Simulation summary

Crystal	Space group	System	Method	Calculated Eg (direct) [eV]
WMo4S5Se5	Cm	-	EV93	1.442
Mo5S7SeTe2	Cm	free-standing 2D crystal, thickness of 2 layers	rVV10	1.221